Relaxed structures from a DFT study of In on P's site at the In core of the 90° Shockley partial in InP (F-43m)

They can include metastable forms and reference structures, such as a clean host or a free molecule. Learned potentials proposed many of the starting structures, and made any amorphous part.

The defect in the dipole's cell (In289P287, charge -2), relaxed in r2SCAN:
576
Lattice="20.4103 -20.5032 0.021 22.9027 20.5032 -0.0398 0 0 16.707" pbc="T T T"
P 21.238 -17.528 0.035
In 23.631 -16.666 0.034
P 16.281 -14.122 0.035
P 23.511 -14.106 0.016
In 18.692 -13.257 0.028
P 11.42 -10.704 0.04
P 18.671 -10.692 0.014
In 13.848 -9.844 0.018
In 21.081 -9.831 0.006
In 30.66 -6.483 -0.005
In 8.979 -6.365 0.03
P 8.951 -3.81 0.037
In 3.997 -2.98 0.03
P 39.687 -0.44 -0.001
In 1.164 0.421 0.026
P 36.867 2.917 0.022
In 39.274 3.812 0.012
P 31.883 6.34 0.034
P 17.4 6.406 -0.014
P 24.588 6.416 -0.02
In 34.317 7.21 0.024
In 27.017 7.255 -0.01
P 19.828 9.826 -0.007
P 27.055 9.819 -0.005
In 15.046 10.666 0.015
In 22.228 10.691 -0.013
In 29.478 10.676 0.014
P 22.19 13.248 -0.008
P 29.463 13.241 0
In 17.365 14.108 0.011
In 24.596 14.104 -0.01
P 24.486 16.66 -0.015
In 19.607 17.52 0.002
P 37.643 -3.853 0.054
In 33.012 -3.057 0.138
P 3.598 -0.439 0.085
In 37.206 0.333 0.081
In 8.534 0.55 0.063
In 31.888 3.753 0.085
P 14.996 13.205 0.065
P 33.669 -0.7 0.525
P 12.8 -3.868 2.037
In 29.595 -3.036 2.05
P 29.977 -0.504 1.989
P 15.645 -0.409 1.969
P 22.923 -0.427 2.026
In 18.085 0.417 2.025
In 25.38 0.439 1.954
P 25.696 2.987 2.034
In 28.167 3.799 2.039
In 9.063 7.321 2.03
P 17.632 -17.527 2.128
In 20.034 -16.666 2.122
P 19.918 -14.107 2.11
P 27.085 -14.028 2.08
In 15.027 -13.307 2.125
In 22.318 -13.248 2.102
P 15.041 -10.725 2.114
P 22.281 -10.689 2.091
P 29.452 -10.647 2.066
In 31.869 -9.867 2.073
In 10.215 -9.8 2.131
In 17.458 -9.843 2.105
In 24.675 -9.815 2.086
P 17.515 -7.273 2.099
P 24.705 -7.263 2.075
P 31.859 -7.338 2.065
P 10.235 -7.216 2.121
In 12.698 -6.413 2.089
In 19.937 -6.41 2.084
In 27.105 -6.414 2.066
P 27.196 -3.864 2.052
P 5.271 -3.803 2.127
P 20.09 -3.849 2.078
In 15.251 -2.956 2.059
In 22.512 -2.969 2.055
In 7.705 -2.899 2.124
In 36.495 -2.881 2.149
In 4.876 0.431 2.13
In 40.889 0.422 2.073
In 11.347 0.666 2.145
P 4.416 2.975 2.094
P 18.445 2.967 2.053
P 11.362 3.201 2.118
In 35.579 3.639 2.138
In 20.851 3.848 2.051
In 6.76 3.934 2.067
In 13.783 3.932 2.067
P 35.514 6.266 2.1
P 20.981 6.407 2.066
P 28.239 6.373 2.067
P 13.832 6.47 2.074
In 30.681 7.21 2.129
In 16.234 7.275 2.075
In 23.388 7.278 2.067
P 16.243 9.819 2.095
P 23.434 9.838 2.077
P 30.702 9.796 2.102
In 18.63 10.687 2.079
In 25.848 10.699 2.079
P 18.582 13.236 2.084
P 25.829 13.262 2.081
In 20.972 14.098 2.079
In 28.249 14.134 2.085
P 20.85 16.646 2.072
In 23.238 17.508 2.068
P 22.901 20.056 2.063
In 34.227 -6.432 2.186
P 36.043 -0.402 2.192
P 7.357 -0.339 2.195
P 33.051 2.832 2.206
P 34.159 -3.907 2.269
In 32.39 0.315 2.419
In 28.808 0.423 4.016
P 30.652 -4.055 4.115
P 23.671 -3.84 4.148
In 11.634 -2.977 4.131
In 26.077 -2.977 4.137
P 12.356 -0.495 4.148
P 19.258 -0.424 4.141
P 26.412 -0.433 4.108
In 21.711 0.439 4.11
In 37.431 0.405 4.087
P 14.915 2.986 4.139
P 22.052 2.988 4.129
In 24.482 3.852 4.119
P 24.601 6.416 4.144
In 27.028 7.27 4.146
P 21.241 -17.526 4.21
In 23.635 -16.665 4.2
P 16.302 -14.107 4.207
P 23.513 -14.107 4.19
In 18.71 -13.249 4.197
In 25.898 -13.229 4.184
P 11.422 -10.713 4.212
P 18.684 -10.689 4.187
P 25.853 -10.68 4.173
In 13.845 -9.833 4.205
In 21.091 -9.829 4.178
In 28.249 -9.845 4.158
P 13.886 -7.259 4.205
P 21.137 -7.271 4.168
P 28.249 -7.309 4.153
In 30.665 -6.569 4.153
In 16.312 -6.381 4.182
In 23.537 -6.393 4.159
In 9.036 -6.266 4.207
P 37.715 -3.869 4.184
P 16.433 -3.809 4.178
P 9.064 -3.655 4.217
In 3.966 -2.986 4.198
In 18.89 -2.971 4.159
P 3.602 -0.439 4.172
P 39.853 -0.441 4.221
In 1.183 0.427 4.174
In 14.734 0.423 4.181
P 29.352 2.94 4.157
P 36.915 2.953 4.224
P 7.866 3.126 4.179
In 17.307 3.845 4.152
In 39.314 3.837 4.18
In 10.211 4.066 4.21
P 31.883 6.308 4.232
P 17.401 6.401 4.163
P 10.237 6.582 4.153
In 34.315 7.199 4.178
In 12.658 7.317 4.16
In 19.796 7.266 4.157
P 19.824 9.82 4.163
P 27.076 9.842 4.161
P 12.65 9.851 4.158
In 15.054 10.661 4.184
In 22.223 10.687 4.165
In 29.502 10.717 4.177
P 15.029 13.195 4.218
P 22.182 13.241 4.168
P 29.512 13.301 4.171
In 17.4 14.095 4.179
In 24.586 14.097 4.166
P 24.464 16.651 4.162
In 19.673 17.516 4.177
In 31.876 3.71 4.288
In 32.956 -3.097 4.373
In 8.395 0.607 4.376
P 32.285 -0.613 5.007
In 10.826 0.612 5.809
P 30.214 -0.623 5.887
P 24.711 -7.255 6.248
In 27.113 -6.419 6.24
P 27.204 -3.87 6.228
P 20.095 -3.847 6.236
In 29.611 -3.107 6.188
In 22.511 -2.966 6.233
P 36.259 -0.466 6.185
P 22.882 -0.422 6.206
In 25.295 0.469 6.199
P 18.48 2.979 6.238
P 25.667 3.01 6.221
P 11.412 3.077 6.21
In 13.81 3.882 6.239
In 20.883 3.85 6.225
In 28.12 3.855 6.207
P 13.831 6.433 6.231
P 20.993 6.411 6.241
P 28.224 6.415 6.245
In 23.4 7.272 6.235
P 17.64 -17.522 6.316
In 20.042 -16.66 6.303
P 19.919 -14.102 6.289
P 27.076 -14.047 6.288
In 15.082 -13.259 6.297
In 22.319 -13.245 6.278
P 15.068 -10.694 6.288
P 22.284 -10.685 6.268
P 29.445 -10.626 6.262
In 10.22 -9.792 6.293
In 17.482 -9.827 6.274
In 24.676 -9.807 6.255
In 31.861 -9.846 6.27
P 17.533 -7.265 6.257
P 31.858 -7.311 6.267
P 10.234 -7.202 6.296
In 34.252 -6.483 6.328
In 19.95 -6.405 6.253
In 12.68 -6.344 6.291
P 5.216 -3.847 6.286
P 12.753 -3.759 6.31
In 36.546 -3.012 6.27
In 7.626 -2.928 6.285
In 15.25 -2.931 6.291
P 7.029 -0.426 6.308
In 4.652 0.424 6.313
In 18.128 0.43 6.279
In 40.99 0.443 6.286
P 4.376 2.982 6.287
In 35.679 3.828 6.3
In 6.737 3.904 6.287
P 35.562 6.392 6.28
In 30.669 7.243 6.286
In 9.043 7.341 6.253
In 16.227 7.268 6.253
P 16.241 9.815 6.269
P 23.432 9.831 6.25
P 30.701 9.822 6.27
In 18.635 10.672 6.254
In 25.847 10.681 6.25
P 18.597 13.218 6.258
P 25.81 13.241 6.254
In 20.985 14.092 6.265
In 28.226 14.101 6.253
P 20.871 16.642 6.267
In 23.258 17.512 6.264
P 22.993 20.068 6.271
P 34.211 -3.945 6.405
P 15.682 -0.391 6.382
P 33.248 2.917 6.397
In 33.923 0.429 6.708
P 10.511 -0.476 8.101
In 29.098 0.441 8.094
P 26.594 -0.412 8.204
P 25.87 -10.628 8.347
In 28.266 -9.769 8.34
P 13.904 -7.264 8.349
P 21.14 -7.262 8.344
P 28.303 -7.224 8.335
In 16.336 -6.412 8.35
In 23.544 -6.385 8.336
In 30.715 -6.41 8.345
P 16.483 -3.856 8.336
P 30.797 -3.85 8.317
P 23.687 -3.824 8.318
In 18.921 -2.991 8.332
In 11.28 -2.941 8.292
In 26.095 -2.942 8.3
P 19.358 -0.456 8.316
In 37.393 0.382 8.264
In 21.751 0.451 8.302
P 7.924 2.996 8.347
P 22.059 2.999 8.322
P 29.383 2.981 8.27
P 15.006 3.116 8.33
In 10.28 3.923 8.313
In 17.379 3.915 8.329
In 24.479 3.872 8.313
P 24.592 6.427 8.332
P 10.245 6.469 8.309
P 17.44 6.456 8.337
In 12.651 7.269 8.319
In 19.831 7.299 8.334
In 27.017 7.264 8.339
P 12.651 9.807 8.32
P 19.84 9.847 8.348
P 27.052 9.825 8.347
In 22.241 10.695 8.345
In 17.403 14.048 8.348
P 21.231 -17.526 8.4
In 23.613 -16.651 8.39
P 16.296 -14.118 8.389
P 23.511 -14.09 8.372
In 18.708 -13.252 8.38
In 25.883 -13.176 8.353
P 11.417 -10.684 8.392
P 18.684 -10.689 8.365
In 13.847 -9.834 8.371
In 21.092 -9.825 8.357
In 8.956 -6.386 8.386
P 37.707 -3.913 8.365
P 8.857 -3.828 8.389
In 3.987 -2.992 8.395
P 39.803 -0.45 8.359
In 1.19 0.428 8.432
In 8.141 0.419 8.425
P 36.9 2.924 8.387
In 31.88 3.763 8.414
In 39.314 3.826 8.369
P 31.881 6.348 8.378
In 34.309 7.233 8.363
In 15.046 10.648 8.36
In 29.475 10.674 8.36
P 15.013 13.192 8.404
P 22.194 13.248 8.356
P 29.443 13.237 8.352
In 24.6 14.097 8.352
P 24.48 16.651 8.357
In 19.66 17.496 8.355
P 3.6 -0.449 8.456
In 14.542 0.601 8.486
In 33.212 -3.075 8.572
P 33.956 -0.61 9.192
In 12.065 0.603 9.763
P 35.982 -0.617 10.163
P 12.762 -3.746 10.305
P 29.985 -0.486 10.263
In 25.367 0.455 10.305
P 27.072 -14.036 10.423
P 22.285 -10.683 10.446
P 29.439 -10.639 10.415
In 31.859 -9.882 10.421
In 24.677 -9.804 10.438
P 31.847 -7.351 10.416
P 17.525 -7.279 10.445
P 24.714 -7.25 10.425
In 19.943 -6.411 10.434
In 27.113 -6.397 10.419
In 12.682 -6.326 10.398
P 20.096 -3.85 10.426
P 27.212 -3.843 10.391
In 22.513 -2.961 10.402
In 29.617 -3.029 10.39
In 15.278 -2.937 10.4
P 15.897 -0.443 10.411
P 22.925 -0.419 10.383
In 18.264 0.428 10.425
P 11.422 3.039 10.379
P 18.498 2.986 10.418
P 25.693 3.001 10.39
In 28.158 3.819 10.391
In 6.732 3.922 10.396
In 13.782 3.945 10.395
In 20.89 3.864 10.419
P 35.505 6.295 10.441
P 20.998 6.421 10.426
P 28.236 6.389 10.42
P 13.84 6.48 10.419
In 9.043 7.332 10.371
In 16.244 7.275 10.427
In 23.403 7.283 10.428
P 16.248 9.818 10.444
P 23.437 9.84 10.438
P 30.705 9.816 10.45
In 18.637 10.683 10.441
In 25.851 10.693 10.44
P 25.821 13.253 10.446
In 20.978 14.094 10.445
In 23.244 17.509 10.444
P 17.645 -17.524 10.494
In 20.047 -16.659 10.491
P 19.918 -14.103 10.47
In 15.032 -13.308 10.471
In 22.318 -13.242 10.462
P 15.048 -10.731 10.453
In 10.219 -9.779 10.485
In 17.465 -9.847 10.453
P 10.238 -7.192 10.472
In 34.234 -6.536 10.542
P 5.241 -3.829 10.494
In 36.522 -3.125 10.469
In 7.664 -2.936 10.527
In 4.786 0.43 10.535
In 40.89 0.431 10.476
P 4.386 2.976 10.45
In 35.546 3.69 10.452
In 30.674 7.233 10.468
P 18.587 13.232 10.455
In 28.238 14.114 10.451
P 20.852 16.647 10.453
P 22.902 20.059 10.465
P 7.219 -0.398 10.63
P 33.019 2.878 10.561
P 34.172 -4.008 10.695
In 32.306 0.402 10.864
P 12.351 -0.445 12.101
In 28.803 0.422 12.329
P 26.409 -0.429 12.447
In 10.226 4.015 12.432
In 25.893 -13.232 12.531
P 18.675 -10.701 12.541
P 25.846 -10.683 12.523
In 28.242 -9.853 12.516
In 13.845 -9.826 12.528
In 21.083 -9.836 12.533
P 13.886 -7.254 12.487
P 21.131 -7.276 12.521
P 28.236 -7.317 12.506
In 30.655 -6.592 12.51
In 16.317 -6.391 12.525
In 23.531 -6.396 12.51
P 30.625 -4.077 12.458
P 16.446 -3.826 12.515
P 23.663 -3.84 12.493
In 18.899 -2.974 12.508
In 26.067 -2.974 12.474
In 11.672 -2.906 12.48
P 39.581 -0.442 12.476
In 14.722 0.389 12.496
In 21.769 0.44 12.504
In 37.082 0.4 12.477
P 29.34 2.942 12.501
P 14.914 2.971 12.465
P 22.065 2.992 12.505
P 36.851 2.954 12.529
P 7.854 3.136 12.5
In 17.297 3.838 12.495
In 39.289 3.811 12.526
In 24.491 3.855 12.49
P 17.404 6.398 12.515
P 24.608 6.418 12.508
P 10.241 6.545 12.453
In 34.309 7.21 12.535
In 12.652 7.31 12.5
In 19.797 7.268 12.513
In 27.035 7.271 12.512
P 12.644 9.842 12.505
P 19.824 9.824 12.529
P 27.083 9.842 12.521
In 15.056 10.625 12.542
In 22.223 10.688 12.525
In 29.508 10.722 12.537
P 22.181 13.244 12.536
P 29.524 13.305 12.53
In 17.389 14.077 12.55
In 24.587 14.097 12.532
P 24.465 16.653 12.535
In 19.628 17.522 12.529
P 21.245 -17.529 12.578
In 23.638 -16.666 12.573
P 16.278 -14.129 12.559
P 23.509 -14.109 12.55
In 18.692 -13.264 12.554
P 11.421 -10.704 12.561
In 9.049 -6.252 12.57
P 37.68 -3.876 12.597
P 9.093 -3.643 12.576
In 3.97 -2.989 12.579
P 3.608 -0.44 12.616
P 19.34 -0.438 12.555
In 1.181 0.423 12.586
In 31.839 3.774 12.64
P 31.867 6.353 12.578
P 15.03 13.155 12.588
In 8.349 0.616 12.702
In 32.922 -3.138 12.761
P 32.194 -0.651 13.273
In 10.87 0.696 13.791
P 30.155 -0.662 14.205
In 29.555 -3.152 14.531
P 11.396 3.137 14.483
In 13.785 3.903 14.538
P 19.902 -14.116 14.646
P 27.083 -14.033 14.633
In 22.305 -13.258 14.637
P 15.055 -10.692 14.625
P 22.269 -10.698 14.624
P 29.445 -10.661 14.605
In 31.855 -9.87 14.622
In 17.473 -9.831 14.627
In 24.663 -9.824 14.61
P 17.523 -7.269 14.611
P 24.689 -7.273 14.601
P 31.835 -7.342 14.623
P 10.245 -7.213 14.647
In 12.704 -6.39 14.596
In 19.943 -6.41 14.608
In 27.091 -6.442 14.595
P 20.093 -3.853 14.593
P 27.152 -3.893 14.57
P 5.262 -3.828 14.647
P 12.791 -3.842 14.603
In 15.245 -2.965 14.621
In 22.513 -2.974 14.59
P 36.057 -0.456 14.604
P 22.915 -0.433 14.597
In 18.087 0.417 14.625
In 40.799 0.414 14.592
In 25.332 0.456 14.577
P 4.409 2.976 14.641
P 18.443 2.968 14.596
P 25.674 3 14.587
In 20.855 3.842 14.588
In 28.128 3.836 14.577
In 6.756 3.929 14.618
P 20.983 6.403 14.599
P 28.228 6.4 14.606
P 35.553 6.378 14.626
P 13.837 6.45 14.573
In 9.067 7.303 14.575
In 16.232 7.27 14.604
In 23.393 7.268 14.595
P 16.243 9.814 14.636
P 23.435 9.828 14.607
P 30.7 9.822 14.631
In 18.63 10.686 14.618
In 25.851 10.684 14.609
P 18.58 13.237 14.64
P 25.826 13.247 14.611
In 20.967 14.109 14.619
In 28.244 14.115 14.614
P 20.836 16.663 14.622
In 23.228 17.522 14.618
P 22.856 20.069 14.603
P 17.608 -17.53 14.659
In 20.021 -16.677 14.658
In 15.069 -13.26 14.65
In 10.221 -9.798 14.653
In 34.229 -6.52 14.684
In 36.452 -2.99 14.671
In 7.689 -2.912 14.667
P 15.635 -0.416 14.713
In 4.774 0.425 14.718
P 33.189 2.962 14.714
In 35.631 3.807 14.659
In 30.666 7.246 14.659
P 34.152 -4.001 14.77
P 7.185 -0.392 14.777
In 33.629 0.449 15.046
In 11.413 -0.328 16.303
In 29.161 0.401 16.488
P 26.634 -0.433 16.574
P 29.398 2.953 16.632
In 10.29 3.945 16.626
In 25.884 -13.197 16.709
P 25.853 -10.654 16.7
In 28.254 -9.825 16.689
P 13.898 -7.279 16.698
P 21.129 -7.269 16.702
P 28.257 -7.287 16.687
In 16.326 -6.413 16.707
In 23.535 -6.396 16.693
P 30.66 -3.953 16.663
P 16.471 -3.856 16.696
P 23.682 -3.836 16.678
In 11.455 -3.003 16.699
In 18.909 -2.999 16.687
In 26.092 -2.955 16.666
P 19.303 -0.457 16.681
In 21.717 0.437 16.667
In 14.214 0.543 16.688
P 14.872 3.04 16.667
P 22.043 2.986 16.675
P 7.933 3.059 16.697
In 17.278 3.85 16.68
In 24.47 3.859 16.672
P 10.265 6.487 16.66
In 12.669 7.278 16.669
In 19.795 7.27 16.686
P 12.655 9.813 16.679
